A hydroxyl's H at interstitial H (charge +1) in amorphous In-Ga-Zn oxide (In:Ga:Zn = 2:1:3) was studied in r2SCAN meta-GGA (remark: such values missed their lab check, which had only other elements; a learned potential made the glass; some sites include a lasting rearrangement of the glass), where its size of the quadrupole coupling C_Q of ²H (mean over 8 sites) equals 0.215 MHz, its size of the quadrupole coupling C_Q of ²H (lowest of 8 sites) equals 0.147 MHz, its size of the quadrupole coupling C_Q of ²H (highest of 8 sites) equals 0.281 MHz and its scatter (1σ) of the size of the quadrupole coupling C_Q of ²H (over 8 sites) equals 0.051 MHz.
Within r²SCAN+rVV10, P42/nmc tetragonal HfO2:N (3.12% of anion sites) with charge-compensating V_O (1.56% of O sites) (Hf32O61N2 periodic cell, no epitaxial constraint, relaxed lattice) (remark: the tetragonal cell is distorted, and is tetragonal only on average) is found to have a mean Bader charge of Hf of 2.72 e, a mean Bader charge of O of -1.37 e and a mean Bader charge of N of -1.79 e.
Within rev-vdW-DF2, In adsorbed on free-standing single-layer 2H-MoTe2 (remark: not checked against measurements) is found to have a binding energy of the free neutral atom to the sheet (positive if bound) of 1.23 eV.
a WS2 monolayer on a polar CuInP2Se6 monolayer (2×2/1×1 stack, matching strain applied to the polar layer, its Cu-free side facing WS2 and its polarization P pointing away) was studied in HSE06 on r²SCAN+rVV10 geometries (remark: not checked against measurements), where its calculated band gap equals 1.93 eV.
the gas-phase dissociative electron attachment e⁻ + Ru(acac) → Ru⁻ + acac (acac: acetylacetonato) was studied in PBE0-D3(BJ)//ωB97X-D3(BJ) (remark: not checked against measurements; a ground state's spin is unsure; an atom's spin-orbit lowering may be too small), where its thermochemical threshold energy at 0 K equals 2.43 eV.
Within ωB97M-V//ωB97X-D3(BJ), the gas-phase conversion of BCl3 to BCl2OCH3 via protonolysis by CH3OH with release of HCl is found to have a Eckart tunneling factor at the highest transition state (100 °C) of 2.1, a Eckart tunneling factor at the highest transition state (200 °C) of 1.6, a Eckart tunneling factor at the highest transition state (300 °C) of 1.4 and a Eckart tunneling factor at the highest transition state (400 °C) of 1.3.
An O atom (bonded to 1 In, 1 Ga and 1 Zn; 3.21 Å from the defect) at interstitial H (charge +1; as a hydroxyl; nearest metals Zn at 2.4 Å, Ga at 2.6 Å, Ga at 2.6 Å, In at 3.1 Å and Zn at 3.2 Å) in low-density amorphous InGaZnO4 (5.53 g/cm³) was studied in HSE06 on r²SCAN geometries (remark: such values missed their lab check; a learned potential made the glass), where its quadrupole coupling C_Q of ¹⁷O equals 6.13 MHz.
H interstitial in amorphous Ga-Zn-O (Ga:Zn = 2:1) (Zn–H–Zn bridge in charge state -1, bonds of 1.67 and 1.72 Å, min. H···O separation 2.63 Å) was studied in r2SCAN meta-GGA (remark: a learned potential made the glass; this method's wavenumbers just missed their lab check), where its highest harmonic wavenumber of H equals 1570 cm-1 and its Bader charge of H equals -0.45 e.
Within PBE0-D3(BJ)//ωB97X-D3(BJ), gaseous Nb(OEt)3 (name: triethoxoniobium) is found to have an electronic energy of the triplet relative to the singlet of 0.14 eV.
A C atom (bonded to N and 3 C) of intact adsorbed tBuNH2 on (0001) face of ruthenium with 25% of its hcp hollows filled by oxygen in a 2×2 superstructure (θ = 0.99 nm⁻²) was studied in r²SCAN+rVV10, where its bond length C-N equals 1.51 Å, its shortest bond length C-C equals 1.52 Å, its longest bond length C-C equals 1.53 Å and its height above the adsorbate-free surface's top heavy atom equals 2.3 Å.
Within rev-vdW-DF2, monolayer SnS2 on a polar monolayer of α-In2Se3-type Ga2Se3 (1×1 on 1×1 cells, the polar layer strained to fit, as the polar layer's dipole switches from away from SnS2 to toward it) (remark: not checked against measurements; rough, as the gap is nearly or fully closed) is found to have a change in energy of -0.47 meV/Å², a change in the conduction band offset (SnS2's edge minus the polar layer's) of -0.561 eV and a change in the mean electrostatic potential at SnS2's atoms relative to the polar layer's of 0.532 V.
trigonal Ga3Ni2 in P-3m1, trigonal was studied in RPBE + Boltzmann transport (remark: the same calculation in r2SCAN missed its lab check), where its phonon-limited resistivity at 673 K (along a) equals 18.5 μΩ cm, its phonon-limited resistivity at 673 K (along c) equals 27.8 μΩ cm and its phonon-limited resistivity at 673 K (averaged over directions) equals 20.8 μΩ cm.